DFT results

FrCs3At4 in Im-3m / r²SCANh / FrAt–CsAt mixing energy (Pm-3m endmembers as reference) 0.714 meV per atom